{"formula": "adsorbate-free Si(001)-(2x1)", "case": "band of the antisymmetric N-H stretch of NH2 bonded to Si (one mode per cell) at the reacting site after the step NH3(g) → NH2* + H* (at the two atoms of one dimer (bare Si and bare Si)), computational cell 2.4 nm² in area", "xc": "r²SCAN+rVV10", "remark": "not checked against measurements; this method's intensities are noisy on Si and Ge, and weak ones by twofold or more; the product may have lower forms", "IIR per cell (E ⊥ surface) [km/mol]": 1.3}
{"formula": "a-SiO₂ with 4.1 surface OH sites per nm²", "case": "band of the rock of CH2 bonded to C and Si (mixed with the rock of CH2 bonded to two C; the lower in wavenumber of 2 such; one mode per cell) at the reacting site after the step O-H* + Si(nPr)(OMe)3 → O-Si(nPr)(OMe)2* + MeOH, computational cell 1.5 nm² in area", "xc": "r²SCAN+rVV10", "remark": "not checked against measurements; one small patch, and a learned potential made the glass; the product may have lower forms; less sure, as it couples to atoms that were held", "IIR per cell (E ⊥ surface) [km/mol]": 6.9}